When Sc2IrRhPt2Zn2 (P-4m2) is calculated with rSCAN, the DOS within ~0.4 eV of E_F is 0.372 states/eV per atom.
When Sc8Sn3Bi intermetallic (I4mm, tetragonal) is calculated with r2SCAN meta-GGA, the DOS within ~0.4 eV of E_F is 0.735 states/eV per atom and the enthalpy of mixing ΔH_mix from the P4/nmm end members Sc2Sn and Sc2Bi is -9.305 meV atom⁻¹.
When a substitutional Ta impurity at the Nb site in zirconium niobium nitride Zr3NbN4 (R-3m, rhombohedral) (sublattice concentration 1/4) is calculated with r2SCAN meta-GGA, the DOS within ~0.4 eV of E_F is 0.352 states/eV per atom.
When a substitutional P impurity at the C site (site 2 of 4) in hafnium titanium carbide Hf5Ti2C7 (C2/m, monoclinic) (sublattice concentration 1/21) is calculated with HSE12s, the DOS within ~0.4 eV of E_F is 0.098 states/eV per atom.
We ran HISS on a neutral Au-on-Sc antisite in ScNi2Au intermetallic (P4/mmm, tetragonal) (calculated in a cell of 32 atoms) and found that its DOS within ~0.4 eV of E_F is 0.108 states/eV per atom.
When a substitutional Pt impurity at the Ni site (next to 4 Co and 4 Ni) in Y2Co5Ni5 intermetallic (Pmmm, orthorhombic) (sublattice concentration 1/10) is calculated with HISS (remark: doubtful: the cells may be in different spin or electronic states, so their differences needn't come from the stated change), the DOS within ~0.4 eV of E_F is 0.256 states/eV per atom, the spin polarisation near the Fermi level is -3.76 %, the total magnetic moment per cell is 22.77 μB and the largest on-site spin moment is 2.139 μB.
We ran DFT (PBEsol) on a substitutional Co impurity at the Fe site in FePtPdNi5 intermetallic (P4/mmm, tetragonal) (sublattice concentration 1/4) and found that its DOS within ~0.4 eV of E_F is 1.216 states/eV per atom, its spin polarisation near the Fermi level is -47.63 %, its total magnetic moment per cell is 25 μB and its largest on-site spin moment is 2.869 μB.
We ran r2SCAN meta-GGA on a substitutional Mo impurity at the Ta site (site 1 of 2) in tantalum niobium nitride Ta3Nb5N8 (P-6m2, hexagonal) (16.7% Mo-doped) and found that its DOS within ~0.4 eV of E_F is 0.211 states/eV per atom.
We ran DFT (PBEsol) on a substitutional Ru impurity at the Sc site in B1 scandium mononitride (sublattice concentration 1/16) and found that its DOS within ~0.4 eV of E_F is 0.199 states/eV per atom, its spin polarisation near the Fermi level is -21.44 %, its total magnetic moment per cell is 0.983 μB and its largest on-site spin moment is 0.469 μB.
We ran vdW-DF2 on a neutral Ag-on-Al antisite (site 1 of 2) in Ag3Al4 intermetallic (R3, rhombohedral) (calculated in a cell of 28 atoms) and found that its DOS within ~0.4 eV of E_F is 0.332 states/eV per atom.
We ran DFT (PBEsol) on ScTiIrCo intermetallic (F-43m, cubic) and found that its DOS within ~0.4 eV of E_F is 0.682 states/eV per atom, its spin polarisation near the Fermi level is 18.34 % and its largest on-site spin moment is 0.981 μB.
When La6C2BiSb (Fm-3m, cubic) is calculated with r2SCAN meta-GGA, the DOS within ~0.4 eV of E_F is 0.693 states/eV per atom, the G_Hill is 40.30 GPa, the aggregate Young's modulus Y (VRH) is 100.4 GPa, the enthalpy of mixing ΔH_mix from the Pm-3m end members La3CSb and La3CBi is 0.751 meV atom⁻¹, the Hill-averaged Poisson ratio is 0.246 and the speed of sound (longitudinal, polycrystalline) is 4.136 km/s.
We ran r2SCAN meta-GGA on a substitutional In impurity at the Si site in iridium nickel gallium silicide Ir2Ni4GaSi (P-4m2, tetragonal) (sublattice concentration 1/4) and found that its DOS within ~0.4 eV of E_F is 0.723 states/eV per atom, its spin polarisation near the Fermi level is -49.58 %, its total magnetic moment per cell is 11.1 μB and its largest on-site spin moment is 0.882 μB.
When Al substituting for In in In3Se4 (P-43m) (8.33% Al) is calculated with r2SCAN meta-GGA (remark: doubtful), the DOS within ~0.4 eV of E_F is 0.331 states/eV per atom.
We ran DFT-LDA on a neutral Ag monovacancy (site 3 of 3) in Ag3Al5 intermetallic (P4mm, tetragonal) (calculated in a cell of 32 atoms) and found that its DOS within ~0.4 eV of E_F is 0.312 states/eV per atom.
We ran DFT (PBEsol) on Ir3Rh3Co10 intermetallic (C2, monoclinic) and found that its DOS within ~0.4 eV of E_F is 1.499 states/eV per atom, its spin polarisation near the Fermi level is -12.38 %, its largest on-site spin moment is 1.401 μB and its enthalpy of mixing ΔH_mix from the I-4m2 end members Rh3Co5 and Ir3Co5 is -1.357 meV atom⁻¹.
We ran DFT (PBEsol) on a neutral Ni-on-Fe antisite (next to 4 B, 1 Co, 3 Fe and 7 Ni) in iron cobalt nickel boride Fe4CoNi3B4 (Amm2, orthorhombic) (calculated in a cell of 36 atoms) and found that its DOS within ~0.4 eV of E_F is 0.893 states/eV per atom, its spin polarisation near the Fermi level is -23.92 %, its total magnetic moment per cell is 21.61 μB and its largest on-site spin moment is 1.774 μB.
When a substitutional As impurity at the Bi site in Mg2Au3Bi intermetallic (P4/mmm, tetragonal) (sublattice concentration 1/4) is calculated with r2SCAN meta-GGA, the DOS within ~0.4 eV of E_F is 0.358 states/eV per atom.
We ran vdW-DF3-opt1 on a neutral interstitial B atom in scandium rhodium phosphide Sc2Rh5P2 (P4/mmm, tetragonal) (calculated in a cell of 36 atoms) and found that its DOS within ~0.4 eV of E_F is 0.485 states/eV per atom.
Experimentally, Mn3Sn (phase not stated) has an ordered moment of 3 μB (for Mn, approximate, non-collinear 120 degree order). We ran r2SCAN meta-GGA on Mn3Sn intermetallic (Fm-3m, cubic) (remark: not the ground state) and found that its DOS within ~0.4 eV of E_F is 0.819 states/eV per atom, its spin polarisation near the Fermi level is -56.71 % and its largest on-site spin moment is 3.829 μB.
We ran TM on Ta5VSn2 (P-4m2) and found that its DOS within ~0.4 eV of E_F is 1.065 states/eV per atom.
We ran DFT (PBEsol) on Mn4AlC2As (P-6m2, hexagonal) and found that its DOS within ~0.4 eV of E_F is 0.661 states/eV per atom, its spin polarisation near the Fermi level is -12.05 % and its largest on-site spin moment is 1.655 μB.
When V2Cr3 intermetallic (I4/mmm, tetragonal) is calculated with r2SCAN meta-GGA, the DOS within ~0.4 eV of E_F is 0.744 states/eV per atom.
We ran HSE03 on Mn4BeSn7 intermetallic (Imm2, orthorhombic) (pair in the far arrangement) and found that its DOS within ~0.4 eV of E_F is 0.448 states/eV per atom, its spin polarisation near the Fermi level is -27.69 % and its largest on-site spin moment is 3.687 μB.
When LaScGa2 intermetallic (P4/mmm, tetragonal) is calculated with DFT-LDA, the DOS within ~0.4 eV of E_F is 0.608 states/eV per atom.
When the magnesium copper phosphide MgCu4P2 (P4_2/mnm, tetragonal) is calculated with HSE06 hybrid DFT, the DOS within ~0.4 eV of E_F is 0.092 states/eV per atom.
When Br substituting for Cl in Fr2TaCl6 (Fm-3m) (1 in 24) is calculated with DFT (PBEsol), the DOS within ~0.4 eV of E_F is 0.806 states/eV per atom.
When a neutral Al-on-Cu antisite in Sr2Cu3Al6 intermetallic (P31m, trigonal) (calculated in a cell of 33 atoms) is calculated with HSE06 hybrid DFT, the DOS within ~0.4 eV of E_F is 0.349 states/eV per atom.
We ran r2SCAN meta-GGA on a substitutional N impurity at the S site (4-fold site) in trivanadium tetrasulfide (V3S4) (P6_3/m, hexagonal) (sublattice concentration 1/16) and found that its DOS within ~0.4 eV of E_F is 0.480 states/eV per atom.
When TaRu3 (P63/mmc) is calculated with SOGGA, the DOS within ~0.4 eV of E_F is 1.126 states/eV per atom.
When a substitutional Cl impurity at the S site in Sr2Fe3O3S2 (Pbam, orthorhombic) (sublattice concentration 1/8) is calculated with HSE06 hybrid DFT, the DOS within ~0.4 eV of E_F is 0.005 states/eV per atom, the total magnetic moment per cell is 47 μB and the largest on-site spin moment is 3.495 μB.
When Nb4Pd8TlInGa2 (Fmmm) is calculated with r2SCAN+SOC, the DOS within ~0.4 eV of E_F is 0.629 states/eV per atom.